Within rev-vdW-DF2, HF* decomposition into F* and H* on the Si-terminated (112) surface of the tetragonal polymorph of WSi2 precovered with 12.1 F atoms per nm² (1.24 nm² of surface per periodic cell) (remark: the layer has a lower arrangement that the search missed; the surface itself rearranges; the layer rearranges into a lower form than its reference; the search may have missed a lower arrangement of the layer; may include a further rebuilding of the surface; the saddle is mainly another motion than the bond's breaking) is found to have a F-H distance in the transition state (breaking bond) of 0.97 Å, a magnitude of the transition state's imaginary frequency (rigid slab) of 187 cm-1, a net Bader charge on the adsorbate in the transition state of -0.05 e and a zero-point correction to the forward barrier of -0.03 eV.